Calculated properties

Crystal  Symmetry  Case  Theory  Remark  Binding energy of interstitial bromine to the vacancy excluding ZPE (positive for attraction) [eV]  Eb(Br–vacancy) for interstitial Br (positive = bound, incl. r²SCAN ZPE) [eV]
Ni2Si  Pnma  Br trapped at a vacancy of Si, Br next to 10 Ni  PBEsol on rescaled r2SCAN geometries  not checked against measurements; the whole cell distorts with the interstitial, so it may depend much on the cell's size; the small cell strains the interstitial, raising its energy  5.27  5.28
W  Pm-3n  Br trapped at a vacancy, the lowest of the inequivalent W sites, Br next to 10 W  RPBE on rescaled r2SCAN geometries  not checked against measurements  7.43  7.46